Simulation summary

| Compound | Symmetry | Case | Functional | Remark | Result |
|---|---|---|---|---|---|
| tetragonal ZnAl$_{2}$GeN$_{4}$ | I-42m | temperature: 300 | Boltzmann equation in the hybrid HSE06 | - | average lattice thermal conductivity at room temperature from the Boltzmann transport equation (HSE06) 80.38 W/(m K); lowest principal lattice thermal conductivity (LTC) at room temperature from an HSE06 phonon BTE calculation 76.32 W/(m K); max/min LTC anisotropy at room temperature (DFT-HSE06 + BTE) 1.08; phonon ⟨Γ/ω⟩ at room temperature (HSE06, BTE) 0.42 %; κ$_{C}$/(κ$_{P}$ + κ$_{C}$) at room temperature (phonon BTE, HSE06) 0.22 % |
| hexagonal Mo$_{2}$O$_{3}$ | P6$_{3}$22 | temperature: 300 | Boltzmann equation in the hybrid HSE06 | without scattering by electrons or spins, k-mesh untested | average lattice thermal conductivity at room temperature from the Boltzmann transport equation (HSE06) 10.96 W/(m K); lowest principal lattice thermal conductivity (LTC) at room temperature from an HSE06 phonon BTE calculation 5.99 W/(m K); max/min LTC anisotropy at room temperature (DFT-HSE06 + BTE) 3.49 |
| triclinic Ba$_{4}$ZrN$_{4}$ | P-1 | temperature: 300 | Boltzmann equation in the hybrid HSE06 | - | average lattice thermal conductivity at room temperature from the Boltzmann transport equation (HSE06) 1.07 W/(m K); lowest principal lattice thermal conductivity (LTC) at room temperature from an HSE06 phonon BTE calculation 0.94 W/(m K); max/min LTC anisotropy at room temperature (DFT-HSE06 + BTE) 1.36; phonon ⟨Γ/ω⟩ at room temperature (HSE06, BTE) 7.20 %; κ$_{C}$/(κ$_{P}$ + κ$_{C}$) at room temperature (phonon BTE, HSE06) 38.43 % |
| monoclinic LuCu$_{6}$Ta$_{7}$O$_{22}$ | C2 | temperature: 300 | Boltzmann equation in the hybrid HSE06 | - | average lattice thermal conductivity at room temperature from the Boltzmann transport equation (HSE06) 2.74 W/(m K); lowest principal lattice thermal conductivity (LTC) at room temperature from an HSE06 phonon BTE calculation 2.37 W/(m K); max/min LTC anisotropy at room temperature (DFT-HSE06 + BTE) 1.29; phonon ⟨Γ/ω⟩ at room temperature (HSE06, BTE) 2.32 %; κ$_{C}$/(κ$_{P}$ + κ$_{C}$) at room temperature (phonon BTE, HSE06) 26.65 % |
| tetragonal MgMnS$_{2}$ | P-4m2 | temperature: 300 | Boltzmann equation in the hybrid HSE06 | without scattering by spins | average lattice thermal conductivity at room temperature from the Boltzmann transport equation (HSE06) 18.40 W/(m K); smallest eigenvalue of the HSE06 κ$_{l}$ tensor at room temperature 17.1 W/(m K); max/min LTC anisotropy at room temperature (DFT-HSE06 + BTE) 1.12 |
| rhombohedral Si$_{5}$C$_{6}$ | R-3c | temperature: 300 | Boltzmann equation in the hybrid HSE06 | - | average lattice thermal conductivity at room temperature from the Boltzmann transport equation (HSE06) 156.22 W/(m K); lowest principal lattice thermal conductivity (LTC) at room temperature from an HSE06 phonon BTE calculation 154.10 W/(m K); max/min LTC anisotropy at room temperature (DFT-HSE06 + BTE) 1.02; phonon ⟨Γ/ω⟩ at room temperature (HSE06, BTE) 0.17 %; κ$_{C}$/(κ$_{P}$ + κ$_{C}$) at room temperature (phonon BTE, HSE06) 0.59 % |
| monoclinic KCaCrO$_{4}$F | P2$_{1}$/c | temperature: 300 | Boltzmann equation in the hybrid HSE06 | - | average lattice thermal conductivity at room temperature from the Boltzmann transport equation (HSE06) 0.84 W/(m K); lowest principal lattice thermal conductivity (LTC) at room temperature from an HSE06 phonon BTE calculation 0.66 W/(m K); max/min LTC anisotropy at room temperature (DFT-HSE06 + BTE) 1.52; phonon ⟨Γ/ω⟩ at room temperature (HSE06, BTE) 7.95 %; κ$_{C}$/(κ$_{P}$ + κ$_{C}$) at room temperature (phonon BTE, HSE06) 47.53 % |
| orthorhombic HgNb$_{2}$O$_{6}$ | Pbcn | temperature: 300 | Boltzmann equation in the hybrid HSE06 | - | average lattice thermal conductivity at room temperature from the Boltzmann transport equation (HSE06) 1.91 W/(m K); lowest principal lattice thermal conductivity (LTC) at room temperature from an HSE06 phonon BTE calculation 1.49 W/(m K); max/min LTC anisotropy at room temperature (DFT-HSE06 + BTE) 1.84; mean fractional phonon linewidth ⟨Γ/ω⟩ at room temperature from HSE06 3.2 %; κ$_{C}$/(κ$_{P}$ + κ$_{C}$) at room temperature (phonon BTE, HSE06) 29.07 % |
| CaNiCo2O6 | P-31m | temperature: 300 | Boltzmann equation in the hybrid HSE06 | - | average lattice thermal conductivity at room temperature from the Boltzmann transport equation (HSE06) 38.71 W/(m K); lowest principal lattice thermal conductivity (LTC) at room temperature from an HSE06 phonon BTE calculation 9.23 W/(m K); max/min LTC anisotropy at room temperature (DFT-HSE06 + BTE) 5.79; phonon ⟨Γ/ω⟩ at room temperature (HSE06, BTE) 0.46 %; κ$_{C}$/(κ$_{P}$ + κ$_{C}$) at room temperature (phonon BTE, HSE06) 1.12 % |
| La4Ag3AuTe8 | P1 | temperature: 300 | Boltzmann equation in the hybrid HSE06 | - | average lattice thermal conductivity at room temperature from the Boltzmann transport equation (HSE06) 0.41 W/(m K); lowest principal lattice thermal conductivity (LTC) at room temperature from an HSE06 phonon BTE calculation 0.33 W/(m K); max/min LTC anisotropy at room temperature (DFT-HSE06 + BTE) 1.48; mean fractional phonon linewidth ⟨Γ/ω⟩ at room temperature from HSE06 7.6 %; proportion of κ$_{lat}$ carried by interband phonon tunnelling at room temperature in HSE06 50 % |
| MgS | F-43m | temperature: 300 | Boltzmann equation in the hybrid HSE06 | - | average lattice thermal conductivity at room temperature from the Boltzmann transport equation (HSE06) 42.34 W/(m K); lowest principal lattice thermal conductivity (LTC) at room temperature from an HSE06 phonon BTE calculation 42.34 W/(m K); max/min LTC anisotropy at room temperature (DFT-HSE06 + BTE) 1.00; phonon ⟨Γ/ω⟩ at room temperature (HSE06, BTE) 0.65 %; κ$_{C}$/(κ$_{P}$ + κ$_{C}$) at room temperature (phonon BTE, HSE06) 0.45 % |
| monoclinic CuB3SeS3 | C2/m | temperature: 300 | Boltzmann equation in the hybrid HSE06 | - | average lattice thermal conductivity at room temperature from the Boltzmann transport equation (HSE06) 4.76 W/(m K); lowest principal lattice thermal conductivity (LTC) at room temperature from an HSE06 phonon BTE calculation 2.19 W/(m K); max/min LTC anisotropy at room temperature (DFT-HSE06 + BTE) 3.72; phonon ⟨Γ/ω⟩ at room temperature (HSE06, BTE) 2.80 %; κ$_{C}$/(κ$_{P}$ + κ$_{C}$) at room temperature (phonon BTE, HSE06) 5.54 % |
| antifluorite Li2S | Fm-3m | temperature: 300, grain: 20 | Boltzmann equation in the hybrid HSE06 | - | average lattice thermal conductivity at room temperature from the Boltzmann transport equation (HSE06) 13.09 W/(m K); lowest principal lattice thermal conductivity (LTC) at room temperature from an HSE06 phonon BTE calculation 13.09 W/(m K); max/min LTC anisotropy at room temperature (DFT-HSE06 + BTE) 1.00; phonon ⟨Γ/ω⟩ at room temperature (HSE06, BTE) 1.66 %; κ$_{C}$/(κ$_{P}$ + κ$_{C}$) at room temperature (phonon BTE, HSE06) 2.02 %; κ$_{l}$,avg (HSE06, T = 300 K, grain size 20 nm) 6.4 W/(m K) |
| monoclinic Mg$_{3}$W$_{3}$Si$_{4}$O$_{10}$S$_{6}$F$_{2}$ | Cm | temperature: 300 | Boltzmann equation in the hybrid HSE06+D3 | - | average lattice thermal conductivity at room temperature from the Boltzmann transport equation (HSE06) 41.84 W/(m K); phonon ⟨Γ/ω⟩ at room temperature (HSE06, BTE) 0.69 %; κ$_{C}$/(κ$_{P}$ + κ$_{C}$) at room temperature (phonon BTE, HSE06) 1.81 % |
| rhombohedral AlHf$_{6}$O$_{9}$N$_{3}$ | R3 | temperature: 300 | Boltzmann equation in the hybrid HSE06 | - | average lattice thermal conductivity at room temperature from the Boltzmann transport equation (HSE06) 3.41 W/(m K); lowest principal lattice thermal conductivity (LTC) at room temperature from an HSE06 phonon BTE calculation 2.78 W/(m K); max/min LTC anisotropy at room temperature (DFT-HSE06 + BTE) 1.68; phonon ⟨Γ/ω⟩ at room temperature (HSE06, BTE) 2.65 %; κ$_{C}$/(κ$_{P}$ + κ$_{C}$) at room temperature (phonon BTE, HSE06) 15.82 % |
| BaSnIr2O6 | P63/m | temperature: 300 | Boltzmann equation in the hybrid HSE06 | - | average lattice thermal conductivity at room temperature from the Boltzmann transport equation (HSE06) 17.65 W/(m K); smallest eigenvalue of the HSE06 κ$_{l}$ tensor at room temperature 5.22 W/(m K); κ$_{lat}$ anisotropy (most conductive over least conductive direction) at room temperature in HSE06 4.6; mean fractional phonon linewidth ⟨Γ/ω⟩ at room temperature from HSE06 0.7 %; κ$_{C}$/(κ$_{P}$ + κ$_{C}$) at room temperature (phonon BTE, HSE06) 2.13 % |